DFT results

At the r²SCAN+U level, trigonal MgCoMnF6 (P-31c, trigonal) shows a density of states effective mass for electrons of 25 m_e, an effective DOS N_c (T = 300 K) of 3e+21 per cm³, a separation between the lowest conduction band and the next one of the same spin of 0.00 eV, an energy separation to the opposite-spin conduction band minimum of 0.82 eV, an effective mass of holes of 6.3 m_e and a hole DOS effective mass of 9.6 m_e.